{"compound": "BiSbTe3", "system": "nanosheet", "method": "PBE+rVV10L", "ionization energy [eV]": 5.09}
{"compound": "CaHfS3", "space_group": "P3m1", "method": "GW (G₀W₀@PBE)", "calculated band gap [eV]": 2.20}
{"compound": "WMo3Te8", "space_group": "Pmm2", "system": "under uniaxial strain of +2% in the [001] direction", "method": "rev-vdW-DF2", "longest distance from Te to its first shell of neighbours [Å]": 2.750, "mean transverse strain [%]": -0.413}
{"compound": "MgCdZn4S6", "space_group": "R3m", "system": "ε_biax = +0.5% in the (11-20) plane", "method": "DFT (LDA)", "lattice constant c [Å]": 57.12, "density [g/cm³]": 4.060, "mean distance to the nearest neighbour [Å]": 2.325, "shortest distance from S to its first shell of neighbours [Å]": 2.294, "longest distance from S to its first shell of neighbours [Å]": 2.490, "strain normal to the (11-20) plane [%]": -0.467}